Calculated properties

Crystal	Symmetry	System	Functional	Remark	Result
tetragonal AuHfPt$_{2}$	P4/mmm	-	HSE12	-	density of states within about 0.2 eV of the Fermi level 0.201 states/eV per atom; mean Fermi velocity 9.452 10⁵ m/s
orthorhombic Cu$_{2}$LaSb$_{2}$	Cmme	-	GGA-PBEsol	-	density of states within about 0.4 eV of the Fermi level 0.310 states/eV per atom
antiferroelectric potassium cyanide	-	(001) slab, 21.1-Å-thick slab	r2SCAN+rVV10	-	ionization energy 6.71 eV
cubic AuCuHfZn	F$\bar{4}$3m	(110) slab, 4.5-Å-thick slab	GGA-PBEsol	-	work function 4.51 eV
monoclinic wolframite scandium orthoniobate	-	Y$_{\mathrm{Sc}}$, sublattice concentration 1/4	LDA	doubtful: it includes the strain energy of another functional's geometry	substitution energy -0.19 eV
tetragonal Br$_{2}$K$_{2}$Na$_{2}$O	I4/mmm	-	WC	-	electron effective mass 0.37 electron masses
tetragonal MgTe$_{3}$Zn$_{2}$	I$\bar{4}$m2	(100) slab, 10.9-Å-thick slab	r²SCAN	-	surface energy 0.33 J/m²
monoclinic AlB$_{2}$InN$_{4}$	Pm	V$_{\mathrm{B}}^{×}$ (site 1 of 2), 32-atom host supercell	LDA	doubtful: the moment doesn't fit the electron count, so bands are partly filled on this k-mesh	calculated widest gap near the Fermi level 2.051 eV; calculated gap between filled and empty levels 0.000 eV
hexagonal AlC$_{2}$InV$_{4}$	P$\bar{6}$m2	-	r²SCAN	-	lattice constant a 2.949 Å; lattice constant c 13.32 Å
PdCu4	C2/m	(010) surface, 3.7 Å film	r²SCAN	doubtful	work function 4.78 eV
rhombohedral Ba$_{6}$Mg$_{7}$	R$\bar{3}$m	In$_{\mathrm{Mg}}$ (3-fold site), sublattice concentration 1/14	GAM	doubtful: it includes the strain energy of another functional's geometry	substitution energy -0.47 eV
tetragonal LaO$_{2}$SbTe	I4mm	-	RS-DDH	-	calculated band gap 1.24 eV
monoclinic AuSc$_{4}$Se$_{3}$	P2/c	-	r²SCAN	-	shortest distance between two atoms 2.719 Å
HfCrP	Pnma	(001) surface, 7.5 Å film	PBEsol+DMFT	-	calculated band gap 0.00 eV
NaScIn2Cl6	R3	-	HSE	-	calculated widest gap near the Fermi level 4.179 eV; calculated gap between filled and empty levels 4.179 eV
tetragonal CuIn$_{5}$Y	P4/mmm	-	r2SCAN+SOC	-	density of states within about 0.4 eV of the Fermi level 0.393 states/eV per atom